Computed values

[optB88-vdW//rev-vdW-DF2] CH2C(O)CHCC adsorbed on Ru(10-11) (remark: the same calculation in rev-vdW-DF2 missed its lab check): formation energy relative to CH4(g), H2O(g) and H2(g) = 4.40 eV
[rev-vdW-DF2] SiH3SiH2 adsorbed on Si-precovered Mo(110) with 10.7 Si atoms per nm², A = 1.12 nm² (remark: this method missed its lab check on clean surfaces): ΔE_form (ref. SiH4(g) and H2(g)) = -0.93 eV, E_ads − E_ads(clean surface), positive if weaker = 1.31 eV
[HSE06] substitutional N at the O site in a-InGaZnO with In:Ga:Zn = 1:1:2, on the oxygen site formerly bound to gallium at 1.92 Å, zinc at 1.94 and 2.03 Å and indium at 2.20 Å, Fermi energy at the conduction band edge, with respect to ½N2 and ½O2 (remark: a learned potential made the glass; not checked against measurements, and a related check on crystals missed; one site in one model): defect formation energy E^f[X^q] for q = +1 = 5.89 eV, defect formation energy E^f[X^q] for q = -1 = 3.87 eV
[RPBE//rev-vdW-DF2] Hf(NH3)CpCl adsorbed on Hf/N-terminated HfN(100) (remark: the same calculation in rev-vdW-DF2 missed its lab check; the program warned about an electronic state): formation energy w.r.t. Hf(s) + CH4(g) + HCl(g) + NH3(g) + H2(g) = 3.96 eV
[RPBE//rev-vdW-DF2] CH3C(O)CC(CH3)O/Ir(211) (remark: the same calculation in rev-vdW-DF2 missed its lab check): formation energy relative to CH4(g), H2O(g) and H2(g) = 5.46 eV
[r²SCAN+rVV10//rev-vdW-DF2] SiCl2I surface species on C54-TiSi2(131) with Si and Ti in the outermost layer (axis lengths a < b < c) (remark: the same calculation in rev-vdW-DF2 missed its lab check): formation energy ΔE_f with respect to gaseous HCl, SiH4, HI and H2 = -4.74 eV
[rev-vdW-DF2] Mo(PF3)4 on Si-terminated Mo5Si3(110) (remark: this method missed its lab check; some starts fell apart, so it may be short-lived): ΔE_form (ref. Mo(s), HF(g), PH3(g), H2(g)) = -8.77 eV
[optB88-vdW//rev-vdW-DF2] cyclic C(CH2CH3)CH2CH2CH2CH2 adsorbed on Si-terminated NiSi2(111) (remark: the same calculation in rev-vdW-DF2 missed its lab check): ΔE_form (ref. CH4(g) and H2(g)) = 4.06 eV
[optB88-vdW//rev-vdW-DF2] Co/Si-terminated CoSi(100) with adsorbed SiHI (remark: the same calculation in rev-vdW-DF2 missed its lab check; a bond is so stretched that an adsorbate may be little more than its pieces): formation energy relative to SiH4(g), HI(g) and H2(g) = -2.08 eV
[HISS] oxygen interstitial defect in amorphous In-Ga-Zn oxide of metal composition In:Ga:Zn = 1:3:2, at a site where it rests at charge 0 as a peroxide ion, with O bonded to Ga at 1.87 Å, Zn at 2.03 Å, and O bonded to Zn at 2.13 Å, In at 2.20 Å, Fermi level at the conduction band minimum, against ½O2 (remark: a learned potential made the glass; not checked against measurements, and a related check on crystals missed; one site in one model; includes a lasting rearrangement of the glass): defect formation energy E^f[X^q] for q = 0 = 0.86 eV
[HSE06] chlorine substituting for oxygen in amorphous InGaZnO4 generated with a cooling rate of 3 K/ps, site-averaged, Fermi level at the conduction band minimum (n-type limit), ½Cl2 and ½O2 references (remark: a learned potential made the glass; not checked against measurements; some of its traps are shallow in r2SCAN, and may ionise in a larger cell): defect formation energy E^f[X^q] for q = -1 = 3.44 eV
[HSE06] interstitial O2 in a-InGaZnO with In:Ga:Zn = 1:3:6, site beside a cavity, triplet O2 when q = 0, no metal–O bond at either end, n-type limit with E_F at the CBM, vs. O2 gas (remark: a learned potential made the glass; not checked against measurements, and a related check on crystals missed; without dispersion; one site in one model; includes a lasting rearrangement of the glass): defect formation energy E^f[X^q] for q = -1 = 0.12 eV, defect formation energy E^f[X^q] for q = -2 = -0.61 eV
[HSE06 (relaxed in HSE06)] interstitial H2 in a-InGaZnO with In:Ga:Zn = 5:1:3, mean over positions adjacent to cavities, electron chemical potential at the CBM, measured from H2 gas (remark: a learned potential made the glass; not checked against measurements): defect formation energy (DFE) for q = 0, H2 in molecular form = 0.33 eV
[rev-vdW-DF2] Ni(CH3N(CH2)CH2CH2N(CH3)CH3)Cl2 adsorbed at the Ni/Si-terminated (111) face of NiSi (remark: this method missed its lab check; some starts fell apart, so it may be short-lived): formation energy w.r.t. Ni(s) + CH4(g) + NH3(g) + HCl(g) + H2(g) = 1.80 eV
[optB88-vdW//rev-vdW-DF2] Mo(CO)2* on tetragonal MoSi2(110) (Mo/Si termination) (remark: the same calculation in rev-vdW-DF2 missed its lab check): ΔE_form (ref. Mo(s), CH4(g), H2O(g), H2(g)) = 2.76 eV
[HISS] an O vacancy near the interface of Al2O3 on 4H-SiC(0001), 0.5 Å into the amorphous Al2O3 from interface 2, the C face, (000-1), of 4H-SiC against Al2O3, at a site bonded to 1 Al + 1 C, Fermi level at the VBM of 4H-SiC, against O2 molecules (remark: one site in one model; not checked against measurements): E^f (q = +1) = 2.35 eV, E^f (q = 0) = 2.81 eV